At the r2SCAN on HSE06 geometries level, a Mn–Mg defect pair (Mn_Ga–Mg_Ga) in alpha-GaN (charge -1, spin 2, about Cs symmetry, nucleus: N with 1 Mn at 1.89 Å, 2 Ga at 1.92 Å and 1 Mg at 2.09 Å, 1.89 Å from the atom with the most spin) (remark: in a test radical the isotropic part was over 25% off the all-electron value) shows a ¹⁴N isotropic hyperfine coupling constant of -0.16 MHz and a nitrogen-14 anisotropic hyperfine parameter (A∥ − a)/2 of -1.83 MHz.
At the HSE level, a Zn–Be defect pair (Zn_Al–Be_Al) in wurtzite AlN (charge +1, spin 3/2, about Cs symmetry, nucleus: N with 1 Be at 1.77 Å, 2 Al at 1.92 Å and 1 Zn at 2.17 Å, 3.11 Å from the atom with the most spin) (remark: a lower, rearranged state exists; a state with opposed spins is lower; the ground state is unsure) shows a ¹⁴N isotropic hyperfine coupling constant of 5.59 MHz, a nitrogen-14 anisotropic hyperfine parameter (A∥ − a)/2 of 9.72 MHz, a ¹⁴N quadrupole coupling constant e²qQ/h of 5.66 MHz, a nuclear quadrupole coupling asymmetry η of 0.14, a net unpaired spin inside the atomic Voronoi polyhedron of 0.649 electrons and a s-projected spin magnetization within the atom's PAW sphere of 0.014 electrons.
At the DD-PBE0 on HSE06 geometries level, C on B's site next to a vacancy of B in BN [F-43m] (charge +1, spin 3/2, about Cs symmetry, nucleus: N with 1 C at 1.45 Å and 2 B at 1.56 Å, 2.82 Å from the atom with the most spin) shows a ¹⁴N isotropic hyperfine coupling constant of 18.0 MHz, a nitrogen-14 anisotropic hyperfine parameter (A∥ − a)/2 of 7.32 MHz, a ¹⁴N quadrupole coupling constant e²qQ/h of 2.37 MHz and a net unpaired spin inside the atomic Voronoi polyhedron of 0.397 electrons.